r2SCAN meta-GGA predicts that an In atom (bonded to 6 O; 3.68 Å from the defect) at an O vacancy (charge 0; the missing O was bonded to 3 Ga; nearest metals Ga at 1.6 Å, Ga at 1.8 Å, Ga at 2.4 Å, Zn at 2.7 Å and Ga at 3.5 Å) in a-In–Ga–Zn–O with cation ratio In:Ga:Zn = 1:2:1 (remark: not checked against measurements; a learned potential made the glass; with the core hole its sign may differ) has an initial-state ΔBE(In 1s) vs. the In mean in the defect-free film of 0.14 eV and an initial-state indium 1s core-electron binding energy minus that of the same atom without the defect of 0.03 eV.

ωB97M-V//ωB97X-D3(BJ) gives gaseous SO2Cl⁺ (cation of: chlorodioxosulfur) a ground-state 2S + 1 value of 1.

r²SCAN + Landauer transport predicts that the Σ29 (730)[001] symmetric tilt grain boundary in rock-salt TiN (remark: this method missed its lab check on pure metals' clean boundaries; may not be converged) has a Sharvin-corrected specific resistance of 1.66 fΩ m², a mean probability of electron backscattering at the interface of 66.8 % and a ballistic Landauer conductance per unit area of 0.4019 ×10¹⁵ S/m².

PBE0-D3(BJ)/SMD//B3LYP-D4 predicts that the silicon nitride wet-etch step in which H2O cleaves the Si-N bond of the model cluster Si(OH)₃-NH₂ in aqueous solution (no further explicit waters, etchant at 1 mol/L, associative path) (remark: this method missed its lab check; the change with temperature is unreliable; ωB97M-V's Si-N barriers are far below those from measured etch rates) has a lg(k/s⁻¹) per bond from Eyring theory in pure H2O at 80 °C of -0.5 and a lg(k/s⁻¹) per bond from Eyring theory in pure H2O at 160 °C of 1.1.